Computed values

| Formula | System | Theory | Remark | Shortest Al-Al bond distance [Å] | Upper end of the Al–Al bond-length range [Å] | Substrate–adsorbate bond distance d(Al–Cl) [Å] | Substrate–adsorbate bond distance d(Al–W) [Å] |
|---|---|---|---|---|---|---|---|
| pristine Al(111) | surface Al atom (bonded to 4 Al, and to Cl and W of the adsorbate; 1.2 Å above the adsorbate-free surface's top heavy atom) beside the adsorbed product of the step WCl4* → WCl3* + Cl* (earlier: WCl5 dissociates at its bond to Cl), surface coverage 0.91 nm⁻² | r2SCAN+rVV10 | the product may have lower forms | 2.66 | 2.74 | 2.23 | 2.66 |